First-principles data

monoclinic InBiSe2 in P2_1/m, orbitals: Bi In Se by r²SCAN+rVV10 → calculated excess of a free layer's least direct gap over its band gap 0.00 eV, depth of a free layer's highest filled level below the vacuum's 4.35 eV, step in the vacuum level across a free layer 0.00 eV, calculated excess of a free layer's band gap over the crystal's 0.65 eV, net moment of a free layer 0 μB per nm²
triclinic V5La4Pb6Sr2S22 in P-1, orbitals: La Pb S Sr V by r²SCAN+rVV10 → calculated excess of a free layer's least direct gap over its band gap 0.04 eV, depth of a free layer's highest filled level below the vacuum's 4.59 eV, step in the vacuum level across a free layer 0.00 eV, calculated excess of a free layer's band gap over the crystal's 0.00 eV, net moment of a free layer 0 μB per nm²
hexagonal BiSbSe2S in P-6m2, orbitals: Bi S Sb Se by r²SCAN+D4 → calculated excess of a free layer's least direct gap over its band gap 0.27 eV, depth of a free layer's highest filled level below the vacuum's 5.88 eV, step in the vacuum level across a free layer 0.12 eV, calculated excess of a free layer's band gap over the crystal's 0.28 eV, net moment of a free layer 0 μB per nm²
PbBi2O4 in R-3m by optB86b-vdW → calculated excess of a free layer's least direct gap over its band gap 0.12 eV, depth of a free layer's highest filled level below the vacuum's 4.41 eV, step in the vacuum level across a free layer 0.00 eV, calculated excess of a free layer's band gap over the crystal's 0.41 eV, net moment of a free layer 0 μB per nm²
rhombohedral VLi2Cl6 in R-3, orbitals: Cl Li V by r²SCAN+rVV10 → calculated excess of a free layer's least direct gap over its band gap 0.00 eV, depth of a free layer's highest filled level below the vacuum's 7.35 eV, step in the vacuum level across a free layer 0.00 eV, calculated excess of a free layer's band gap over the crystal's 0.08 eV, net moment of a free layer 3.1 μB per nm²
trigonal AlSi12C12NH in P-3m1 by r²SCAN+rVV10 → calculated excess of a free layer's least direct gap over its band gap 0.03 eV, depth of a free layer's highest filled level below the vacuum's 1.27 eV, step in the vacuum level across a free layer 0.00 eV, calculated excess of a free layer's band gap over the crystal's 0.21 eV, net moment of a free layer 0 μB per nm²
Bi2Te3 in P-3c1 by r²SCAN+D4 → calculated excess of a free layer's least direct gap over its band gap 0.21 eV, depth of a free layer's highest filled level below the vacuum's 5.62 eV, step in the vacuum level across a free layer 0.00 eV, calculated excess of a free layer's band gap over the crystal's 0.30 eV, net moment of a free layer 0 μB per nm²
Pb2Bi2O4Te in I4/mmm, orbitals: Bi O Pb Te by r²SCAN+rVV10 → calculated excess of a free layer's least direct gap over its band gap 1.06 eV, depth of a free layer's highest filled level below the vacuum's 2.91 eV, step in the vacuum level across a free layer 0.00 eV, calculated excess of a free layer's band gap over the crystal's 0.39 eV, net moment of a free layer 0 μB per nm²
Pb2Mn3O8 in R-3m, orbitals: Mn O Pb by r²SCAN+U+rVV10 → calculated excess of a free layer's least direct gap over its band gap 0.30 eV, depth of a free layer's highest filled level below the vacuum's 5.23 eV, step in the vacuum level across a free layer 0.00 eV, calculated excess of a free layer's band gap over the crystal's 0.40 eV, net moment of a free layer 31.7 μB per nm²
orthorhombic MgSiSeS2 in Cmc2_1 by rev-vdW-DF2 → calculated excess of a free layer's least direct gap over its band gap 0.01 eV, depth of a free layer's highest filled level below the vacuum's 6.47 eV, step in the vacuum level across a free layer 0.00 eV, calculated excess of a free layer's band gap over the crystal's 0.13 eV, net moment of a free layer 0 μB per nm²
rhombohedral GeTe in R-3m by r²SCAN+rVV10 → calculated excess of a free layer's least direct gap over its band gap 0.41 eV, depth of a free layer's highest filled level below the vacuum's 5.49 eV, step in the vacuum level across a free layer 0.06 eV, calculated excess of a free layer's band gap over the crystal's 2.02 eV, net moment of a free layer 0 μB per nm²